We ran PET-OMat-S (machine-learned potential) on a two-dimensional structure of ReS8Sn2W and found that its energy of mixing from SnReS4 and SnWS4 as such sheets is -4.437 meV/atom.